Simulation summary

We ran LAK on r2SCAN geometries on an In atom (bonded to 6 O at 2.09 to 2.53 Å) in amorphous In-Ga-Zn-O (In:Ga:Zn = 1:3:6) (melt-quench model no. 5, without defects) (remark: such values missed their lab check, which had only other elements; a learned potential made the glass) and found that its C_Q (e²qQ/h) of ¹¹⁵In is 271 MHz.
We ran LAK on r2SCAN geometries on an In atom (bonded to 6 O; 3.12 Å from the defect) at an O vacancy with one H 2.7 Å away (charge -1; as H on metal; the missing O was bonded to 1 In, 1 Ga and 1 Zn; the metals nearest to the vacant site are In at 1.3 Å, Ga at 1.6 Å, Zn at 2.7 Å, In at 3.1 Å and Ga at 3.4 Å) in amorphous InGaZnO4 (cooled at 270 K/ps) (remark: such values missed their lab check, which had only other elements; a learned potential made the glass; metals trap two of the electrons, and in HSE06 such forms are almost never as stable as charge +1) and found that its C_Q (e²qQ/h) of ¹¹⁵In is 184 MHz.
We ran LAK on r2SCAN geometries on an In atom (bonded to 6 O; 3.81 Å from the defect) at an O vacancy holding two H (charge +2; as one H on metal and a hydroxyl; the missing O was bonded to 2 In and 1 Ga; nearest metals Ga at 1.7 Å, In at 2.3 Å, In at 2.9 Å, In at 3.3 Å and Zn at 3.4 Å) in amorphous In-Ga-Zn-O (In:Ga:Zn = 3:1:1) (remark: such values missed their lab check, which had only other elements; a learned potential made the glass; includes a lasting rearrangement of the glass) and found that its C_Q (e²qQ/h) of ¹¹⁵In is -245 MHz.
When an In atom (bonded to 4 O and 1 H; to 5 O without the defect; 1.82 Å from the defect) at an O vacancy with one H 2.2 Å away (charge -1; as H on metal; the missing O was bonded to 2 In and 1 Zn; the metals nearest to the vacant site are Zn at 1.7 Å, In at 2.0 Å, In at 2.4 Å, Zn at 2.9 Å and Ga at 3.5 Å) in amorphous In-Ga-Zn oxide (In:Ga:Zn = 2:1:2) is calculated with LAK on r2SCAN geometries (remark: such values missed their lab check, which had only other elements; a learned potential made the glass; metals trap two of the electrons, and in HSE06 such forms are almost never as stable as charge +1), the C_Q (e²qQ/h) of ¹¹⁵In is 263 MHz.
When an In atom (bonded to 5 O; to 6 O without the defect; 2.47 Å from the defect) at an O vacancy (charge +2; the missing O was bonded to 4 In; nearest metals In at 2.3 Å, In at 2.3 Å, In at 2.5 Å, In at 2.7 Å and Ga at 3.8 Å) in amorphous In-Ga oxide (In:Ga = 2:1) is calculated with LAK on r2SCAN geometries (remark: such values missed their lab check, which had only other elements; a learned potential made the glass), the C_Q (e²qQ/h) of ¹¹⁵In is 221 MHz.
We ran LAK on r2SCAN geometries on an In atom (bonded to 5 O at 2.04 to 2.43 Å) in amorphous In-Ga-Zn-O (In:Ga:Zn = 2:3:1) (melt-quench model no. 5, without defects) (remark: such values missed their lab check, which had only other elements; a learned potential made the glass) and found that its C_Q (e²qQ/h) of ¹¹⁵In is 245 MHz.
We ran LAK on r2SCAN geometries on an In atom (bonded to 5 O at 2.03 to 2.28 Å) in non-crystalline In-Ga oxide of metal composition In:Ga = 1:5 (melt-quench model no. 7, without defects) (remark: such values missed their lab check, which had only other elements; a learned potential made the glass; the sign means little, as η is near 1) and found that its C_Q (e²qQ/h) of ¹¹⁵In is -294 MHz.
We ran r²SCAN on an In atom (neighbours O at 2.12, 2.18, 2.21 and 2.31 Å; H at 1.74 Å; nearest metal Ga at 3.02 Å; 1.74 Å from the defect) at an O vacancy with one H 2.1 Å away (charge -1; as H on metal; the missing O was bonded to 2 In and 1 Ga; the metals nearest to the vacant site are Ga at 1.5 Å, In at 1.7 Å, In at 2.3 Å, Ga at 3.8 Å and In at 3.9 Å) in amorphous In-Ga-Zn oxide (In:Ga:Zn = 2:1:1) (remark: such values missed their lab check, which had only other elements; a learned potential made the glass; metals trap two of the electrons, and in HSE06 such forms are almost never as stable as charge +1) and found that its C_Q (e²qQ/h) of ¹¹⁵In is -398 MHz and its quadrupolar asymmetry is 0.32.